AuPd₂Zn (No. 139); PET-OMAD-S (machine-learned potential); volume 14.8 Å³ per atom
CdHg₂Zn₂Se₅ (No. 160); PBEsol; volume 26.0 Å³ per atom
NbNi₆Al (No. 187); r2SCAN+rVV10; density of electronic states g(E) within roughly 0.2 eV on either side of the Fermi level 0.410 states/eV per atom
BaBiO2I (I4mm), +4.5% shear strain between [100] and [001]; r2SCAN; nearest-neighbor distance averaged over all atoms 2.589 angstrom; minimum first-shell coordination distance d_min of Bi 2.238 angstrom; largest Bi–ligand distance in the first coordination shell 2.294 angstrom